r2SCAN-D4/SMD//B3LYP-D4 gives aqueous Ge-O scission with OH⁻ as the etching species (Ge(OGeH3)2(OH)-OGeH3 cluster for GeO2) (explicit solvation by 3 further H2O, 1 mol dm⁻³ etchant, by an associative mechanism) (remark: this method missed its lab check) a Gibbs free energy barrier at 25 °C (largest rise from the reactants or any preceding minimum) of 35.9 kJ/mol and a log10 of the reaction rate per bond in 1/s from the Eyring equation at 25 °C with 1 M etchant of 6.5.